First-principles data

β-PbO (Pbcm) (uniaxial [001] strain of -1.6%) was studied in LDA (remark: doubtful), where its hole mass (harmonic mean over directions) equals 6.088 m_e.

Within optB88-vdW, BaZrTi2O7 (C2) (remark: doubtful) is found to have a hole mass (harmonic mean over directions) of 2.872 m_e.

Ga3AlSe3S (P3m1) was studied in rev-vdW-DF2, where its hole mass (harmonic mean over directions) equals 0.351 m_e.

ZnS (P3m1) was studied in r²SCAN, where its hole mass (harmonic mean over directions) equals 0.427 m_e. As measured, ZnS (phase not stated) has a hole mass of 0.58 m_e (300 K, zincblende and wurtzite not distinguished).

COSe (R3m) was studied in r2SCAN+D3(BJ), where its hole mass (harmonic mean over directions) equals 2.335 m_e, its shear modulus (Hill average) equals 4.19 GPa, its Young's modulus (Hill average) equals 10.43 GPa, its elastic constant C11 equals 10.51 GPa and its elastic constant C12 equals 3.95 GPa.

AgSc2AlO5 (P3m1) was studied in LDA+U (remark: doubtful), where its hole mass (harmonic mean over directions) equals 1.634 m_e.

C4F4S3 (P-1) was studied in rVV10 (remark: doubtful), where its hole mass (harmonic mean over directions) equals 6.162 m_e.

Within HSE06, double perovskite Ba2YSbO6 (Fm-3m) (remark: doubtful) is found to have a hole mass (harmonic mean over directions) of 1.324 m_e.